Task: estimate the r2SCAN+rVV10 result for isolated Ru_ad on Cu(110) (biaxial tension, ε = 1.5%).
Answer: adatom–Cu bond length (shortest) at the lowest-barrier diffusion transition state 2.38 Å, perpendicular height at the transition state for the most favourable hop, referenced to the clean surface's highest atom 1.12 Å, Bader charge at the saddle point of the lowest-barrier hop -0.03 e and abs(μ$_{spin}$) on the adatom (Hirshfeld, easiest-hop saddle) 2.24 μB